Computed values

When the (1 1 0) surface plane of TiPdNiSn (F-43m, cubic) (11.0 Å film) is calculated with r2SCAN-L, the WF is 4.37 eV.
We ran DFT-HSE06 on HgAl<sub>2</sub>Po<sub>4</sub> (I-4, tetragonal) and found that its calculated max. energy gap near E<sub>F</sub> is 0.923 eV and its calculated HOMO-LUMO energy gap ΔE<sub>HL</sub> is 0.923 eV.
We ran DFT-HSE06 on a germanium atom occupying a boron lattice site in AlB<sub>3</sub>N<sub>4</sub> (P-43m, cubic) (1 in 12) (remark: doubtful: it includes the strain energy of another functional's geometry) and found that its ΔE<sub>sub</sub> is 5.60 eV.
When HfTa<sub>3</sub>V<sub>8</sub> (P3m1, trigonal) is calculated with DFT-HSE06, the E<sub>f</sub> is -0.11 eV atom⁻¹.
We ran DFT-r2SCAN on Mg<sub>2</sub>CdZnSe<sub>4</sub> (I-42m, tetragonal) and found that its unit-cell parameter a is 5.943 Å and its c-axis lattice parameter is 11.75 Å.
When Hf<sub>4</sub>Ti<sub>2</sub>Si<sub>3</sub>Ge (Amm2, orthorhombic) is calculated with DFT-PBEsol, the compression modulus is 151 GPa.
We ran DFT-HSE06 on Si on the P site (next to 3 Al and 1 Ga) in InGaAl₂P₄ (#160) (sublattice concentration 1/16) and found that its calculated max. energy gap near E<sub>F</sub> is 1.741 eV and its calculated HOMO-LUMO energy gap ΔE<sub>HL</sub> is 0.000 eV.
We ran DFT-HSE06 on Sr<sub>6</sub>ZnBi<sub>2</sub> (P31m, trigonal) and found that its D(E) averaged from about 0.4 eV below to about 0.4 eV above E<sub>F</sub> is 0.569 states/eV per atom.